Calculated properties

Compound, Space group, System, Theory, Remark, Result
MnAl2Ga, P63/mmc, spins 90° spiral, WC, doubtful: it includes the strain energy of another functional's geometry, relative total energy (ferromagnetic start = 0) 7.902 meV per Mn atom
MgGa2SnN4, Pmm2, -1.2% uniaxial strain along [010], SevenNet-l3i5 (machine-learned potential), -, mean atomic volume 13 Å³ per atom